Simulation summary

Ti5CuSn3 intermetallic (No. 193) was studied in r2SCAN meta-GGA, where its shortest Ti–Cu distance equals 2.59 angstrom, its shortest Ti–Sn distance equals 2.78 angstrom and its first-neighbor distance r(Ti–Ti) equals 2.78 angstrom.

Within r²SCAN+rVV10, the magnesium bismuth antimonide Mg3BiSb (No. 11) is found to have a number of 6s electrons per bismuth atom in filled states of 1.9, a mean energy of the filled bismuth 6s states measured from the valence band edge of -10.65 eV, a number of 6p electrons per bismuth atom in filled states of 4.6, a mean energy of the filled bismuth 6p states measured from the valence band edge of -1.99 eV, a number of 5s electrons per antimony atom in filled states of 1.8 and a mean energy of the filled antimony 5s states measured from the valence band edge of -9.88 eV.

Within r2SCAN meta-GGA, LiCeNi4 intermetallic (No. 216) is found to have a first-neighbor distance r(Ni–Ni) of 2.41 angstrom, a shortest Ce–Ni distance of 2.85 angstrom and a shortest Li–Ni distance of 2.85 angstrom.

the calcium lanthanum nitride CaLa2N (No. 164) was studied in r²SCAN+rVV10, where its ratio of absorption cross-section to particle volume for a small sphere suspended in water at wavelengths of 400 to 700 nm equals 41 μm²/μm³ and its ratio of absorption cross-section to particle volume for a small sphere suspended in water at wavelengths of 700 to 1350 nm equals 7.2 μm²/μm³.

C17H14O2 (No. 9) was studied in r²SCAN+rVV10, where its electron DOS effective mass equals 6.0 m_e, its effective density of states in the conduction band at 300 K equals 3.7e+20 cm^-3, its energy difference between the first and second conduction bands equals 0.04 eV, its m_h* equals 6.3 m_e, its m*_DOS,h equals 6.9 m_e and its effective density of states in the valence band at 300 K equals 4.6e+20 cm^-3.

Within r2SCAN meta-GGA, Zr3GeN (No. 63) is found to have an imaginary part of the interband dielectric function at 3 eV of 12 and an imaginary part of the interband dielectric function at 5 eV of 8.2.

C14H20N2O10 (No. 2) was studied in r²SCAN+rVV10 shifted to the HSE06 gap, where its absorption threshold for vertical transitions at α = 1 μm⁻¹ equals 3.75 eV, its theoretical onset–gap separation (E_onset − E_gap) equals 0.02 eV, its absorption threshold for vertical transitions at α = 10 μm⁻¹ equals 3.84 eV, its α_dir(589 nm) equals 0.00 per μm and its ideal PCE at 0.5 μm absorber thickness (direct transitions only) equals 0.4 %.

Sr2Al7Sn intermetallic (No. 115) was studied in r2SCAN meta-GGA, where its imaginary part of the interband dielectric function at 0.5 eV equals 25, its imaginary part of the interband dielectric function at 0.75 eV equals 22, its imaginary part of the interband dielectric function at 1 eV equals 20, its imaginary part of the interband dielectric function at 1.25 eV equals 21, its imaginary part of the interband dielectric function at 1.5 eV equals 26 and its imaginary part of the interband dielectric function at 2 eV equals 32.

Within r²SCAN+U, the yttrium chromium oxide Y2Cr2O7 (No. 88) is found to have a m_e* (∥ ab) of 2.9 m_e and an electron effective mass along the c axis of 5.2 m_e.

the iron cobalt indium carbide FeCo2InC (No. 123) was studied in r2SCAN meta-GGA, where its stiffness coefficient c11 equals 335 GPa, its stiffness coefficient c12 equals 134 GPa, its stiffness coefficient c13 equals 99.0 GPa, its stiffness coefficient c33 equals 378 GPa, its stiffness coefficient c44 equals 62.6 GPa and its stiffness coefficient c66 equals 104 GPa.

Within r²SCAN+SOC, C16H16S2 (No. 14) is found to have a valence-band spin splitting of 0.00 meV, a valence-band spin-splitting coefficient α of 0.00 eV Å, a conduction band spin-splitting energy of 0.00 meV and a spin-splitting coefficient α_CB of 0.00 eV Å.

Within r2SCAN meta-GGA, the lanthanum manganese palladium silicide LaMnPdSi2 (No. 119) is found to have a number of 5d electrons per lanthanum atom in filled states of 2.3, a barycentre of the filled part of the La 5d band referenced to the Fermi energy of -2.69 eV, a number of 4f electrons per lanthanum atom in filled states of 0.2, a barycentre of the filled part of the La 4f band referenced to the Fermi energy of -2.03 eV, a number of 3d electrons per manganese atom in filled states of 5.5 and a barycentre of the filled part of the Mn 3d band referenced to the Fermi energy of -3.18 eV.